Calculated properties

Calculations on ScSi3N5 (space group P63/mmc) with r2SCAN yield a magnetic moment per atom of 0.00 μ_B/atom. Calculations on PtCo2W (space group Fm-3m) with r2SCAN yield a magnetic moment per atom of 0.00 μ_B/atom. With r2SCAN, we obtain for AgScTe2O6 (space group P-3) a magnetic moment per atom of 0.00 μ_B/atom. Calculations on NaMg6NiO8 (space group I4/mmm) with r2SCAN+U yield a magnetic moment per atom of 0.06 μ_B/atom. Calculations on Cu3GeO5 (space group P63/mmc) with r2SCAN yield a magnetic moment per atom of 0.33 μ_B/atom. With HSE06, we obtain for KFeO2 (space group I-42d) a magnetic moment per atom of 0.00 μ_B/atom. Calculations on BiFeO3 (space group Pm) with HSE06 yield a magnetic moment per atom of 0.00 μ_B/atom. Experiment gives BiFeO3 (perovskite) a saturation moment per atom of 0.01 μB (in a saturating field, 5 K, weak ferromagnetism of canted antiferromagnet, epitaxial film, SQUID magnetometry). Calculations on SnCd5Ag2O8 (space group I4/mmm) with r2SCAN yield a magnetic moment per atom of 0.00 μ_B/atom.